Task: estimate the r²SCAN+U result for Mn6O5F7 (space group No. 5).
Answer: elastic constant (C46) 25.1 GPa

Q: What does r2SCAN give for Ba8ZnSn2 (space group C2/m)?
A: The elastic constant (C11) is 26.7 GPa, the elastic constant (C12) is 11.3 GPa, the elastic constant (C13) is 8.3 GPa, the elastic constant (C22) is 30.7 GPa, the elastic constant (C23) is 10.8 GPa and the elastic constant (C33) is 21.7 GPa.

Task: estimate the r²SCAN+rVV10 result for Sr2SnSe3 (space group No. 15).
Answer: elastic constant (C11) 94.7 GPa, elastic constant (C12) 11.4 GPa, elastic constant (C13) 32.9 GPa, elastic constant (C22) 98.4 GPa, elastic constant (C23) 11.2 GPa and elastic constant (C33) 92.7 GPa

Q: What does r2SCAN give for La3Pd12Al (space group No. 123)?
A: The elastic constant (C11) is 176 GPa, the elastic constant (C12) is 95.7 GPa, the elastic constant (C13) is 107 GPa, the elastic constant (C33) is 177 GPa, the elastic constant (C44) is 50.9 GPa and the elastic constant (C66) is 45.4 GPa.